{"compound": "Ru₃Al₅", "space_group": "#187", "method": "DFT-PBEsol", "bulk modulus [GPa]": 149}
{"compound": "Sc₆Ir₃NiPd₂", "space_group": "#65", "method": "DFT-PBEsol", "bulk modulus [GPa]": 149}
{"compound": "Sc₂PbHfO₆", "space_group": "#146", "method": "vdW-DF3-opt1", "bulk modulus [GPa]": 153}
{"compound": "Ta₃NbAs₂P₂", "space_group": "#8", "method": "PET-MAD-S 1.6 (machine-learned potential)", "bulk modulus [GPa]": 164}
{"compound": "Ag₂B", "space_group": "#164", "method": "DFT-PBEsol", "bulk modulus [GPa]": 133}
{"compound": "HfSnS₂Se₂", "space_group": "#164", "method": "rev-vdW-DF2", "bulk modulus [GPa]": 35}
{"compound": "Rh₃P₃I₅Cl", "space_group": "#157", "method": "MACE-MPA-0+D3(BJ) (machine-learned potential)", "bulk modulus [GPa]": 40}
{"compound": "K₂NaLiTeSe", "space_group": "#24", "method": "DFT-PBEsol", "bulk modulus [GPa]": 21}
{"compound": "Sr2AgZn", "space_group": "Amm2", "method": "rev-vdW-DF2", "bulk modulus [GPa]": 28}
{"compound": "Cs₂ThPbS₄", "space_group": "#10", "method": "MACE-MPA-0+D3(BJ) (machine-learned potential)", "bulk modulus [GPa]": 37}
{"compound": "Pd₂NiIn₄", "space_group": "#166", "method": "MACE-MPA-0 (machine-learned potential)", "bulk modulus [GPa]": 70}
{"compound": "HgMg₃Se₄", "space_group": "#215", "method": "PET-OMat-S (machine-learned potential)", "bulk modulus [GPa]": 43}
{"compound": "MgCd₂Sn₂Se₅", "space_group": "#160", "method": "PET-OMat-S (machine-learned potential)", "bulk modulus [GPa]": 54}
{"compound": "RbTlO₂", "space_group": "#160", "method": "PET-OMAD-S (machine-learned potential)", "bulk modulus [GPa]": 76}
{"compound": "SbAsSSe₂", "space_group": "#12", "method": "PET-OMat-S+D3(BJ) (machine-learned potential)", "bulk modulus [GPa]": 37}
{"compound": "In2GaAl2P5", "space_group": "I-4m2", "method": "PET-OMAD-S (machine-learned potential)", "bulk modulus [GPa]": 74}
{"compound": "WRu₂Zn", "space_group": "#123", "method": "DFT-PBEsol", "bulk modulus [GPa]": 256}
{"compound": "A15 Nb₃Sb", "method": "DFT-PBEsol", "bulk modulus [GPa]": 189}
{"compound": "In₄PAsBi₂", "space_group": "#111", "method": "PET-OMAD-S (machine-learned potential)", "bulk modulus [GPa]": 45}
{"compound": "RbVN2", "space_group": "Fd-3m", "method": "DFT-PBEsol", "bulk modulus [GPa]": 111}
{"compound": "CdZnGe₂Sb₄", "space_group": "#82", "method": "PET-OMat-S (machine-learned potential)", "bulk modulus [GPa]": 41}
{"compound": "LiGaSi", "space_group": "#194", "method": "DFT-PBEsol", "bulk modulus [GPa]": 47}
{"compound": "Cs₂Ag₂Cd₂Te₃Se", "space_group": "#5", "method": "DFT-PBEsol", "bulk modulus [GPa]": 24}
{"compound": "PtRh2Cd", "space_group": "Cmmm", "method": "DFT-PBEsol", "bulk modulus [GPa]": 225}